Computed values

r²SCAN on r²SCAN+rVV10 geometries gives a surface Ni atom (bonded to 4 Si, and to Al of the adsorbate; 0.1 Å below the adsorbate-free surface's top heavy atom) beside reacted AlMe2(OiPr) (split into C4H10AlO (on Ni and Si) and CH3 (on Si)) on NiSi(010) (clean surface, Pnma indexing, b = shortest axis) (at a coverage of 0.44/nm²) (remark: the thin slab distorts; the surface is metastable, as it has a lower form; other products may be lower) a Bader charge of Ni (ground state) of -0.94 e and a Bader charge of Ni (with the core hole, counting its charge) of -0.51 e. r²SCAN+rVV10 gives one Ni atom on free-standing monolayer 1H-MoS2 with O in place of both S atoms of one column (where it lands) a Bader charge of Ni of 0.51 e, a Hirshfeld moment of Ni of 0.00 μB, a net spin moment of 0 μB, a shortest Ni-O distance of 2.02 Å, a shortest Ni-S distance of 2.09 Å and a shortest Ni-Mo distance of 2.42 Å. r²SCAN predicts that Ni on Cu's site in Cu (space group Fm-3m) (108-site supercell) has a Bader charge of Ni of -0.06 e, a shortest Ni-Cu distance of 2.52 Å, a displacement of Ni off the lattice site of 0.00 Å, a coordination number of Ni of 12, a relaxation volume of -1.1 Å³ and an isotropic value of the elastic dipole tensor of -1.1 eV. r²SCAN on r²SCAN+rVV10 geometries gives a surface Ni atom (bonded to 6 Al and 4 Ni, and to Si and I of the adsorbate; level with the adsorbate-free surface's top heavy atom; one of 2 alike) beside intact adsorbed SiH2I2 on clean NiAl(110) slab (at a coverage of 1.08/nm²) (remark: partly dissociated, with a bond stretched by over 18%) a Bader charge of Ni (ground state) of -1.30 e and a Bader charge of Ni (with the core hole, counting its charge) of -0.53 e.